Calculated properties

r2SCAN+rVV10 gives the reaction O-SiHCl2* + H2O2 → O-SiHCl(OOH)* + HCl (co-reactant's ligand exchange; following O-H* + SiHCl3 → O-SiHCl2* + HCl; the grafted Si is bonded to one O of the surface) on (101) surface of α-cristobalite SiO₂ with 4.9 Q³ silanols per nm² (1.63 nm² cell) (remark: not checked against measurements) an adsorption energy before reaction (negative if bound) of -0.67 eV, a reaction energy (from the separated reactants to the separated products) of -0.19 eV, a reaction energy (from the separated reactants to the separated products, at the best site found) of -0.31 eV, a reaction energy (from the separated reactants to the adsorbed products, before desorption) of -0.56 eV and a desorption energy of the gaseous product of 0.37 eV.